Simulation summary

Calculations on CCHCHCHC* → CCHCHCC* + H* on Ru(10-15) with harmonic transition-state theory on optB88-vdW//rev-vdW-DF2 (remark: the same calculation in rev-vdW-DF2 missed its lab check on barriers) yield a log10 of the forward rate coefficient in s⁻¹ at 200 °C of 4.5, a log10 of the forward rate coefficient in s⁻¹ at 300 °C of 6.1, a log10 of the forward rate coefficient in s⁻¹ at 400 °C of 7.2 and a log10 of the reverse reaction rate per site in s⁻¹ at unit coverages and 300 °C of 6.6.

With harmonic transition-state theory on r2SCAN+rVV10//rev-vdW-DF2, we obtain for CFO* → CO* + F* on Mo(110) (remark: the same calculation in rev-vdW-DF2 missed its lab check on barriers) a log10 of the forward rate coefficient in s⁻¹ at 200 °C of 10.5, a log10 of the forward rate coefficient in s⁻¹ at 300 °C of 10.9, a log10 of the forward rate coefficient in s⁻¹ at 400 °C of 11.2 and a log10 of the reverse reaction rate per site in s⁻¹ at unit coverages and 300 °C of -2.3.